Calculated properties

compound	space group	method	K_0 [GPa]
Zr2VGe6	C222	PET-OMat-S (machine-learned potential)	117
Ag2ScAsSe4	Imma	PET-MAD-S 1.6 (machine-learned potential)	70
Ag3BrI2	Imm2, #44	DFT (PBEsol)	35
Mo13V3	Amm2, #38	PET-MAD-S 1.6 (machine-learned potential)	181
CuPt5P	P4/mmm, #123	DFT (PBEsol)	248
RuPtAl2	P4/mmm	DFT (PBEsol)	220
Pd4Sr2As3	I-4m2, #119	PET-OMat-S (machine-learned potential)	81
BiCd2AcO6	R3, #146	MACE-MPA-0 (machine-learned potential)	102
KCaClBr2	Cmcm	PET-MAD-S 1.6 (machine-learned potential)	22
Cr5InS8	C2/m, #12	MACE-MPA-0 (machine-learned potential)	49
Rh2MnSc	P4/mmm, #123	DFT (PBEsol)	174
Be8Ta3Ti	Fmmm	hybrid DFT (HSE06)	169
PoBiBr	P3m1, #156	r2SCAN+D3(BJ)	24
PtW3	Pm-3n, #223	MACE-MPA-0 (machine-learned potential)	371
GaPtW4S8	F-43m, #216	DFT (r2SCAN)	136
VSr3N3	Cmcm, #63	MACE-MPA-0 (machine-learned potential)	69